Calculations on O_i in amorphous InGaZnO4 with a low mass density of 4.75 g/cm³ (at a site where it rests at charge 0 as a peroxide ion, with O bonded to Zn at 1.96 Å, Ga at 2.13 Å, and O bonded to Zn at 2.02 Å, In at 2.16 Å) with HISS (remark: a learned potential made the glass; not checked against measurements, and a related check on crystals missed; one site in one model) yield a transition level below conduction band (0/-2) of 1.25 eV and a transition level above valence band (0/-2) of 2.34 eV.